Computed values

- C54-titanium disilicide, (001)-oriented surface, thickness t = 4.2 Å: DFT (PBE) D(E) averaged from about 0.2 eV below to about 0.2 eV above E$_F$ 0.804 states/eV per atom
- CrMoCN (space group P3m1), (11$\bar{2}$0)-oriented surface, thickness t = 8.4 Å: DFT (PBE) (remark: doubtful) D(E) averaged from about 0.2 eV below to about 0.2 eV above E$_F$ 0.536 states/eV per atom
- PdCoO$_2$ delafossite, (11$\bar{2}$0)-oriented surface, thickness t = 4.2 Å: DFT (LDA) D(E) averaged from about 0.2 eV below to about 0.2 eV above E$_F$ 0.845 states/eV per atom
- 4H hexagonal metallic silver, (0001)-oriented surface, thickness t = 4.7 Å: SCC-DFTB (tight binding) (remark: doubtful: the k-mesh, or the interpolation on it, may be too coarse) D(E) averaged from about 0.2 eV below to about 0.2 eV above E$_F$ 0.350 states/eV per atom
- CaGaN (space group P4/nmm), (100)-oriented surface, thickness t = 7.1 Å: DFT (PBEsol) D(E) averaged from about 0.2 eV below to about 0.2 eV above E$_F$ 0.321 states/eV per atom
- VMoO$_2$ (space group P$\bar{3}$m1): DFT (PBE) (remark: doubtful) D(E) averaged from about 0.2 eV below to about 0.2 eV above E$_F$ 0.582 states/eV per atom, Fermi velocity averaged over the Fermi surface 5.605 10⁵ m/s
- AuAl, slab model of the (100) surface, thickness of about 13 Å, with substitution of the outermost Al by Sn: DFT (r2SCAN) (remark: doubtful) D(E) averaged from about 0.2 eV below to about 0.2 eV above E$_F$ 0.341 states/eV per atom
- PtAg$_3$ (space group Pm$\bar{3}$m), (111)-oriented surface, thickness t = 9.3 Å: DFT (PBE) D(E) averaged from about 0.2 eV below to about 0.2 eV above E$_F$ 0.275 states/eV per atom
- fluorite-type CoSi2 (space group Fm-3m): DFT (LDA) D(E) averaged from about 0.2 eV below to about 0.2 eV above E$_F$ 0.339 states/eV per atom, Fermi velocity averaged over the Fermi surface 7.570 10⁵ m/s
- orthorhombic PtSi (space group Pnma), (100) surface, 5.7 Å film: DFT (PBE) D(E) averaged from about 0.2 eV below to about 0.2 eV above E$_F$ 0.647 states/eV per atom
- Ta5MoC6 (space group C2/m), (100) surface, 9.4 Å film: DFT (PBEsol) D(E) averaged from about 0.2 eV below to about 0.2 eV above E$_F$ 0.314 states/eV per atom
- NiCu$_5$ (space group C2/m), (010)-oriented surface, thickness t = 15.1 Å: DFT (PBEsol) D(E) averaged from about 0.2 eV below to about 0.2 eV above E$_F$ 0.453 states/eV per atom